| crystal | case | theory | remark | result |
|---|---|---|---|---|
| gas-phase dissociative ionization e⁻ + B(CH2tBu)Cl2 → BCl2 + CH2tBu⁺ (rearranged) + 2 e⁻ | - | ωB97M-V//ωB97X-D3(BJ) | not checked against measurements | 0 K thermochemical limit for the reaction 10.85 eV |
| a-InGaZnO$_{4}$ (low density, 4.75 g/cc) | O atom (bonded to 1 In, 1 Ga and 1 Zn; 3.91 Å from the defect) at an O vacancy holding one H (charge -1; as H on metal; the missing O was bonded to 1 In, 2 Ga and 1 Zn; nearest metals Ga at 1.9 Å, Ga at 2.2 Å, In at 2.3 Å, Ga at 2.9 Å and Zn at 3.0 Å) | DFT-r2SCAN | not checked against measurements; a learned potential made the glass; metals trap two of the electrons, and in HSE06 such forms are almost never as stable as charge +1; without the cell's charged background, about 0.2 eV higher per unit of positive charge; with the core hole its sign may differ | O 1s binding energy shift in the initial-state approximation, relative to the O mean in the pristine film -0.17 eV; defect-induced initial-state shift in the O 1s binding energy of the same atom -0.05 eV |